DFT results

compound; space group; functional; result
Cd2B2O5; P-1; r2SCAN shifted to the HSE06 gap; "onset of direct absorption at 1 per μm 4.99 eV; calculated onset above band gap 0.63 eV; onset of direct absorption at 10 per μm 6.31 eV; direct absorption at 589 nm 0.00 per μm; efficiency of an ideal solar cell 0.5 μm thick by direct absorption 0.0 %"
Sc3Pd4Si4; Immm; r²SCAN; "shear modulus 78.3 GPa; Young's modulus 199 GPa; Poisson ratio 0.27; density 6.28 g/cm³; hydrostatic bulk modulus 147 GPa; universal anisotropy index 0.07"
Rb3ScPa2Te6; C2/m; r2SCAN+rVV10; "mean Bader basin volume (Rb) 29.3 Å³; mean Bader basin volume (Sc) 12.8 Å³; mean Bader basin volume (Pa) 24.5 Å³; mean Bader basin volume (Te) 46.9 Å³"
CaLaPt2In4; Amm2; r²SCAN; "elastic constant (C11) 102 GPa; elastic constant (C12) 79.6 GPa; elastic constant (C13) 57.4 GPa; elastic constant (C22) 136 GPa; elastic constant (C23) 59.2 GPa; elastic constant (C33) 107 GPa"
Mn3V2Si3O12; P-1; r2SCAN+U; formation energy -2.7 eV/atom
Yb2Au; Pnma; r²SCAN; calculated band gap 0.0 eV
NaRa2PuO6; Fm-3m; r2SCAN+U; net magnetic moment 0.0 μB/atom
VPd3Cu2; P4/mmm; r²SCAN; "states at the Fermi level per eV per atom of its element (V 3d) 1.49; states at the Fermi level per eV per atom of its element (Pd 4d) 0.43; states at the Fermi level per eV per atom of its element (Cu 3d) 0.19"
Y3Cu2Ag4; C2/m; r²SCAN; states at the Fermi level 0.67 per eV per atom
ZrMoP; Pnma; r²SCAN; calculated band gap 0.0 eV
C13H16ClN5O3PtS; P-1; r2SCAN+rVV10; mean Bader basin volume (Cl) 31.5 Å³
Li2CdSiS4; I-4; r²SCAN; volume 21 Å³/atom
Ca2Ni3GaSi4; P-4m2; r²SCAN; "absorption of a small sphere in water (400 to 700 nm) 21 μm²/μm³; absorption of a small sphere in water (700 to 1350 nm) 7.3 μm²/μm³"
C11H11N3; C2; r2SCAN+rVV10; "electrons per atom (filled shells, C 2p) 2.7; band centre from the valence band top (filled shells, C 2p) -5.24 eV; electrons per atom (filled shells, H 1s) 0.6; band centre from the valence band top (filled shells, H 1s) -6.91 eV; electrons per atom (filled shells, N 2p) 3.7; band centre from the valence band top (filled shells, N 2p) -5.41 eV"
CH6Cl3HgN; P3_2; r2SCAN+rVV10; "calculated least direct gap 2.60 eV; calculated band gap with spin-orbit coupling 2.41 eV"
K2FeF5; Pnma; r2SCAN+U; electron mass (along b) 17 m_e
Fr2RbAt3; P-3m1; r2SCAN+rVV10; "hole mass (in the ab plane) 2.7 m_e; hole mass (along c) 3.1 m_e"
Sc6Ru5Ag; Immm; r²SCAN; "absorption of a small sphere in water (400 to 700 nm) 15 μm²/μm³; absorption of a small sphere in water (700 to 1350 nm) 7.4 μm²/μm³"
HfPtGa5; P4/mmm; r²SCAN; states at the Fermi level 0.36 per eV per atom
AuGeP; R3m; r²SCAN; "bulk over shear modulus 2.07; longitudinal sound speed 4.07 km/s; transverse sound speed 2.21 km/s; mean sound speed 2.46 km/s; Debye temperature 263 K; minimum lattice thermal conductivity 0.61 W/(m K)"
La2Rh3In; R-3m; r²SCAN; "mean Bader basin volume (La) 21.1 Å³; mean Bader basin volume (Rh) 21.1 Å³; mean Bader basin volume (In) 17.7 Å³"
K3Ca2NpO6; C2/m; r2SCAN+U; "sizes of spin moments (with spin-orbit coupling, Np) 1.73 μB; net spin moment (with spin-orbit coupling) 1.88 μB per formula unit"
ordered In0.5Al0.5F2; P4/mmm; r²SCAN; "nearest neighbours (Al–F) 1.78 Å; nearest neighbours (In–F) 2.92 Å"
C6H10CuN2O6S; P-1; r2SCAN+rVV10; "electrons per atom (filled shells, C 2p) 2.3; band centre from the valence band top (filled shells, C 2p) -6.14 eV; electrons per atom (filled shells, O 2p) 4.7; band centre from the valence band top (filled shells, O 2p) -4.12 eV; electrons per atom (filled shells, S 3p) 3.9; band centre from the valence band top (filled shells, S 3p) -2.98 eV"